A (101)-oriented film of CuInSn (~11 Å thick ({111} of the parent cubic lattice), outermost In replaced by Bi) was studied in v2-sregTM (remark: doubtful), where its DOS within ~0.2 eV of E_F equals 0.435 states/eV per atom.
Within HISS, Zr3NbC2N2 (P-6m2) is found to have a DOS within ~0.2 eV of E_F of 0.299 states/eV per atom.
Within HSE06, ZrNbGa(100) surface (No. 129) (9.6 Å thick layer) is found to have a DOS within ~0.2 eV of E_F of 0.646 states/eV per atom.
LaZnAl(100) surface (No. 44) (4.6 Å thick layer) was studied in WC, where its DOS within ~0.2 eV of E_F equals 1.173 states/eV per atom.
Within r2SCAN+rVV10, Ta3Nb4Mn (No. 123) is found to have a DOS within ~0.2 eV of E_F of 1.029 states/eV per atom.
Within r2SCAN+SOC, MgCuSb(10-10) surface (No. 186) (3.7 Å thick layer) is found to have a DOS within ~0.2 eV of E_F of 0.236 states/eV per atom.
Ti5Pd (Cmmm) was studied in r2SCAN, where its DOS within ~0.2 eV of E_F equals 1.237 states/eV per atom.
Ca2FeN2 (No. 12) was studied in PBEsol (remark: not the ground state), where its DOS within ~0.2 eV of E_F equals 0.229 states/eV per atom, its near-E_F spin polarization equals 5.65 % and its maximum local spin moment equals 1.448 μB.
CoAg3Cu2 (No. 12) was studied in HSE06, where its DOS within ~0.2 eV of E_F equals 0.244 states/eV per atom, its near-E_F spin polarization equals -5.92 % and its maximum local spin moment equals 2.011 μB.
Within LDA, Zr2VN3 (Immm) is found to have a DOS within ~0.2 eV of E_F of 0.558 states/eV per atom, a near-E_F spin polarization of 22.83 % and a maximum local spin moment of 0.799 μB.
Within r2SCAN, HfCuGeSi (No. 129) is found to have a DOS within ~0.2 eV of E_F of 0.356 states/eV per atom.
Within PBEsol, LaZr2Ir2(100) surface (No. 139) (4.5 Å thick layer) is found to have a DOS within ~0.2 eV of E_F of 1.068 states/eV per atom.
Within HSE06, a (100)-oriented film of Sc4TiAs5 (parent-cubic {310} orientation, with a thickness of about 8 Å) is found to have a DOS within ~0.2 eV of E_F of 0.315 states/eV per atom.
SrCaAu2Ga2(11-20) surface (No. 164) (9.1 Å thick layer) was studied in vdW-DF3-opt2, where its DOS within ~0.2 eV of E_F equals 0.561 states/eV per atom.
Pd3In(0001) surface (No. 194) (11.3 Å thick layer) was studied in MS-PBEl (remark: doubtful), where its DOS within ~0.2 eV of E_F equals 0.787 states/eV per atom.
Nb2NiGe2 (No. 12) was studied in PBEsol, where its DOS within ~0.2 eV of E_F equals 0.308 states/eV per atom.